formula	space group	case	theory	remark	result
wurtzite Al$_{0.86}$B$_{0.14}$N(0001) film sandwiched between N-terminated VN(111) electrodes under short-circuit conditions	-	8 cation planes thick, ordered alloy with zigzag chains of the rarer cation, rock-salt VN strained to fit the film, single domain, at the interface that the polarization points away from	r²SCAN+rVV10	not checked against measurements; an electrode reconstructed; an interface reacted	out-of-plane separation Δz between the film's outermost cations and the electrode's terminating plane 3.08 Å; Δz$_{buckling}$ (first electrode layer) 0.53 Å; electrode Bader charge (half nearest the interface) 2.76 e/nm²; mean QTAIM charge of the outermost N atoms in the film -2.10 e; signed distance from the film's outermost cation plane to its outermost nitrogen atom (outward positive) 0.76 Å
gas-phase abstraction Rh(MeCp)(chd) + O → Rh(cyclo[C(CH2)CHCHCHCH])(chd) + OH	-	chd: 1,3-cyclohexadiene	ωB97M-V//ωB97X-D3(BJ)	this method missed its lab check on activation energies; the saddle lies below the separated products; a far lower saddle may exist	298 K activation enthalpy for the triplet channel measured from the separated-reactant asymptote -83.9 kJ mol⁻¹
amorphous Ga-Zn mixed oxide with a molar Ga-to-Zn ratio of 5:1	-	O atom (bonded to 3 Ga at 1.85 to 2.02 Å), quenched structure 3, no defects	LAK on r²SCAN geometries	such values missed their lab check; a learned potential made the glass	oxygen-17 quadrupolar coupling C_Q 4.63 MHz
gaseous MnCp(CO)(N2)	-	name: carbonyl(cyclopentadienyl)(dinitrogen)manganese	ωB97M-V//ωB97X-D3(BJ)	a ground state's spin is unsure	energy change of the cation on relaxation from the neutral geometry -0.50 eV
bare rutile SnO2(110)	-	etch step *SnBr2 + HBr(g) → *SnBr2-Br + H (on 1 O) (HBr splitting its H-Br bond; once the site has reacted with 2 HBr), 1.29 nm² cell	r²SCAN+rVV10	not checked against measurements; a lower path may exist; a surface atom is also pulled from its site; no saddle was found; sensitive to the slab's thickness	activation barrier with respect to the path's initial configuration 0.00 eV
nickel monoaluminide (NiAl)	Pm$\bar{3}$m, cubic	Cd solute, rich limits from the elemental reference phases or the onset of spontaneous vacancy formation, neglecting secondary compound phases	RPBE on r²SCAN geometries	the same calculation in r2SCAN missed its lab check; this route is in doubt	equilibrium activation energy for diffusion by the Ni vacancy mechanism, relative to its most stable site (Ni-rich limit) 5.48 eV; Ni-rich equilibrium activation enthalpy of diffusion via V_Al, with its most stable site as the zero of energy 2.43 eV; Al-rich equilibrium activation enthalpy of diffusion via V_Ni, with its most stable site as the zero of energy 2.35 eV; equilibrium activation energy for diffusion by the Al vacancy mechanism, relative to its most stable site (Al-rich limit) 3.47 eV
wurtzite aluminum nitride	-	defect pair of substitutional Mg on the Al site and substitutional Mg on the Al site, charge 0, spin 1, about Cs symmetry, nucleus: Al with 4 N at 1.86 to 1.90 Å, 1.87 Å from the atom with the most spin, mean of 2 alike	HSE06	the isotropic part lacks core polarization	²⁷Al Fermi contact coupling A$_{iso}$ -13.5 MHz; ²⁷Al anisotropic hyperfine constant b (A∥ = a + 2b) 0.45 MHz
β-Si$_{3}$N$_{4}$(0001) with mixed NH$_{2}$ (6.0 per nm²) and NH (6.0 per nm²) termination	-	reaction N-H* + FeCp2 → N-Fe(C5H5)* + CpH (first ligand exchange), cell cross-section 1.50 nm² parallel to the surface	r²SCAN+rVV10	this method missed its lab check on barriers; a spin crossing wasn't calculated; its electronic state is in doubt	surface reaction barrier from the adsorbed reactant, E$_{act}$ 2.85 eV; apparent barrier referenced to separated reactants 2.31 eV; ΔE‡_rev (adsorbed products) 1.09 eV; energetic span of the reaction path, desorption included (largest rise from any state to a later one) 2.85 eV
an O dangling bond (backed by one Si) with added H near the interface of amorphous SiO2 on monolayer MoS2	-	0.5 Å into the amorphous SiO2 from interface 1	r²SCAN+rVV10	one site in one model; a lower structure may be missing; the same calculation in HSE06 missed its lab check	ΔE of passivation with a H$_{2}$ molecular reference at E$_{F}$ = E$_{midgap}$(1L MoS$_{2}$), negative = exothermic -2.32 eV
overall reaction TiBr$_{4}$(g) + 4 SiH$_{3}$CH$_{3}$(g) = TiSi$_{2}$(s) + 2 SiBr$_{2}$(g) + 4 H$_{2}$(g) + 4 CH$_{4}$(g)	-	-	ωB97M-V with measured sublimation enthalpies and rev-vdW-DF2's formation energy of the solid	this method missed its lab check	Δ$_{r}$H(298 K) 0.73 eV
diamond cubic silicon	-	defect pair of a substitutional Te dopant and a substitutional Zn dopant, charge +1, spin 1/2, about Cs symmetry, nucleus: Zn with 3 Si at 2.32 to 2.39 Å and 1 Te at 2.69 Å, part of the defect, 2.39 Å from the atom with the most spin	HSE06	probably depends on the cell's size; the isotropic part lacks core polarization	smallest-magnitude principal value of the ⁶⁷Zn hyperfine tensor -1.25 MHz; middle ⁶⁷Zn A-tensor principal value (ordered by magnitude) -30.3 MHz; ⁶⁷Zn A-tensor principal value (largest by magnitude) -32.8 MHz
zinc blende gallium(III) arsenide	F$\bar{4}$3m, cubic	defect pair of substitutional Be on the Ga site and an interstitial H atom, charge 0, atom: As with 1 H at 1.53 Å and 3 Ga at 2.46 to 2.47 Å, 1.5 Å from the defect	HSE06 ΔSCF on r²SCAN geometries	such values missed their lab check; one k-point can split like atoms by about 0.3 eV	As 3d core-level shift relative to the perfect crystal 0.65 eV
diamond(111), with one H on each top C atom, after adsorbing 2.3 O per nm²	-	removal of one surface atom as C(g), simulation cell with a 0.88 nm² cross-section parallel to the surface	HSE06//r²SCAN+rVV10	not checked against measurements; an upper bound	energy of removal at the most favourable site found, using surface ligands where any are needed 12.67 eV
(010)-oriented monoclinic HfO$_{2}$ between (110)-oriented molybdenum electrodes with an additional 5.6 oxygen atoms per square nanometre	-	O atom (bonded to 2 Hf at 2.10 to 2.11 Å and 2 Mo at 2.12 to 2.18 Å; 2.6 Å from the defect's centre; 1.7 Å into the monoclinic HfO2(010) from the electrode's outer plane) at interstitial O (1.5 Å outside the electrode's outer plane) in a stack	LAK ΔSCF on r²SCAN geometries	atoms' shifts narrowly missed their lab check; one small model of the interface	XPS binding-energy shift of O 1s from the same atom's defect-free value -0.13 eV
zirconium orthosilicate (ZrSiO$_{4}$)	I4$_{1}$/amd, tetragonal	substitutional La on the Zr site	HSE06	a lower state may be missing; a further charge may be stable; not checked against measurements	maximum stable charge state 1 e; lowest stable charge state q -1 e
glassy MgAl$_{2}$O$_{4}$	-	reaction Al-O + HF → Al-F + H-O of one molecule with one Al-O bond, single site chosen for a low-energy product: bond length 1.75 Å, Al under attack bound to 4 O, departing O bound to 2 Al and 1 Mg with angles of 96° and 132° to that bond	rev-vdW-DF2 on r²SCAN+rVV10 geometries	the same calculation in r2SCAN+rVV10 missed its lab check on reaction energies; a learned potential made the glass; other bonds change too; the search is unsure in glasses with a metal; the molecule falls apart with no barrier; the attacked bond doesn't fully break; includes a lasting rearrangement of the glass	reaction energy relative to the gas-phase molecule and the pristine glass (negative = exothermic) -1.87 eV
cyclo[C(CH2)CCHCHCH] adsorbed on Si-terminated PtSi(011) (axes b < a < c) precovered with 15.8 Si per nm²	-	1.58 nm² cell	rev-vdW-DF2	this method missed its lab check on clean surfaces; the surface itself rearranges; the search may have missed a lower arrangement of the layer	ΔE$_{form}$ (ref. CH$_{4}$(g) and H$_{2}$(g)) 5.86 eV; change in adsorbate binding energy from the clean surface (positive = weakened, negative = strengthened) -0.27 eV
adsorbate-free TiN(100)	-	etch step *NH2 + *NH → *N + NH3(g) (NH3 forming from NH2 and a neighbouring NH; once the site has reacted with 3 HF), simulation cell with a 1.16 nm² cross-section parallel to the surface	rev-vdW-DF2//r²SCAN+rVV10	not checked against measurements; a better way to the gas may need less; a higher saddle may lie on the way; the initial surface may have a lower form; the reference surface relaxed to a lower form; the saddle covers only a later part of the step	effective barrier including desorption, defined as the largest rise from any state to a later state 1.49 eV
uncoated RuO$_{2}$(110) substrate	-	ordered monolayer of the phosphonic acid C6H7O3P (R-PO(OH)2 → RPO3H* + H*, R = phenyl, H* on a surface anion)	optB88-vdW on rev-vdW-DF2 geometries	not checked against measurements; r2SCAN+rVV10's magnetism here may be an artefact; a small difference, which magnifies errors; at one density or more, without spin, though the layer may be magnetic	grafting energy per additional molecule between grafting densities of 2.55 and 3.40 nm⁻² (negative = favourable) -2.3 eV
tungsten semicarbide (W$_{2}$C)	P$\bar{3}$1m, trigonal	Rh diffusion via vacancies, substituting for W, as a complex with a vacant W site	RPBE on r²SCAN geometries	the same calculation in r2SCAN missed its lab check	E$_{a}$ for diffusion at constant c$_{v}$ 2.63 eV
amorphous indium gallium zinc oxide with an atomic ratio of In:Ga:Zn = 1:2:1	-	O atom (bonded to 1 In and 2 Ga; 2.23 Å from the defect) at interstitial H (charge -1; as a hydroxyl; nearest metals Ga at 2.4 Å, Ga at 2.5 Å, In at 3.1 Å, Ga at 3.3 Å and Ga at 3.3 Å)	LAK on r²SCAN geometries	such values missed their lab check; a learned potential made the glass; metals trap two of the electrons, and in HSE06 such forms are almost never as stable as charge +1; includes a lasting rearrangement of the glass	oxygen-17 quadrupolar coupling C_Q 3.34 MHz
single substitutional Zr impurity in the surface plane of Mo(100)	-	-	RPBE on rescaled rev-vdW-DF2 geometries	the same calculation in rev-vdW-DF2 missed its lab check on pure metals	E$_{sub}$ (Zr replacing Mo, solid Zr and Mo as references) -1.19 eV; energy of segregation from the corresponding site 4.6 Å deep to this site (negative if favorable) -1.41 eV
clean (110) surface of tantalum	-	O atom (bonded to C, and to 3 Ta of the surface) of intact adsorbed HCOOH, adsorption density 0.81 nm⁻²	r²SCAN ΔSCF on r²SCAN+rVV10 geometries	-	O 1s BE (vs. E$_{F}$, one-point calibration to experiment) 532.18 eV
amorphous indium gallium zinc oxide with an atomic ratio of In:Ga:Zn = 3:2:1	-	O atom (bonded to 2 In and 1 Ga; to 2 In and 2 Ga without the defect; 3.67 Å from the defect) at interstitial H (charge +1; as a hydroxyl; nearest metals Ga at 2.3 Å, Zn at 2.5 Å, Ga at 2.7 Å, In at 2.7 Å and Ga at 3.0 Å)	LAK on r²SCAN geometries	such values missed their lab check; a learned potential made the glass	oxygen-17 quadrupolar coupling C_Q 4.11 MHz